At the r2SCAN+rVV10 level, C16H13NO6W in P-1 shows a cohesive energy with spin-orbit coupling of 5.18 eV/atom.
At the r2SCAN+rVV10 level, C10H16Cl3N5Os in C2/c shows a cohesive energy with spin-orbit coupling of 4.47 eV/atom.
At the r2SCAN+rVV10 level, the potassium lithium iridium chloride K2LiIrCl6 in P-3m1 shows a cohesive energy with spin-orbit coupling of 3.48 eV/atom.
At the r²SCAN level, the sodium platinum scandium oxide Na3PtSc3O8 in R-3m shows a cohesive energy with spin-orbit coupling of 5.52 eV/atom.
At the r²SCAN level, the rubidium iridium oxide Rb3IrO6 in P4/mnc shows a cohesive energy with spin-orbit coupling of 3.65 eV/atom.
At the r²SCAN level, K2Ta2O3F6 in Pnma shows a cohesive energy with spin-orbit coupling of 5.71 eV/atom.
According to r²SCAN, the sodium yttrium hafnium sulfide Na2Y2HfS6 in C2/m has a cohesive energy with spin-orbit coupling of 5.13 eV/atom.
At the r2SCAN+rVV10 level, Cl4 Na1 O1 Os1 in C2/m shows a cohesive energy with spin-orbit coupling of 3.69 eV/atom.